| compound | symmetry | system | method | result |
|---|---|---|---|---|
| trigonal TiK2TeO6 | P-31c | - | r2SCAN+rVV10 | magnetic moment per atom 0.00 Bohr magnetons per atom |
| Ga15CrSi16O48 | Cm | (001) surface | r2SCAN | surface energy per unit area 1.11 J m⁻² |
| monoclinic W8Ti8Tl7NaO40F8 | Cm | - | r2SCANh | calculated bandgap 4.22 eV |
| orthorhombic InAg5Y12 | Immm | - | r2SCAN | density ρ 5.68 g/cm³; formation energy with respect to competing phases 33 meV per atom; cohesive energy of the solid 3.91 eV/atom; D(EF) 0.80 per eV per atom |